Computed values

With ωB97M-V//ωB97X-D3(BJ), we obtain for gaseous Ta(O)H(OiPr)2 (name: hydridodiisopropoxooxotantalum) (remark: the ion is at best metastable) a Ta 5d share of the extra electron's orbital in the relaxed anion of 71 %, a O 2p share of the extra electron's orbital in the relaxed anion of 12 %, a Ta 6s share of the extra electron's orbital in the relaxed anion of 9 %, a share of the extra electron's orbital in the relaxed anion that lies outside the free atoms' occupied shells of 5 % and a root-mean-square radius of the extra electron's orbital in the relaxed anion of 1.7 Å.
With HSE, we obtain for Be on In's site in ZnInGaO4 [R3m] (remark: not checked against measurements) a lowest stable charge of -1 e.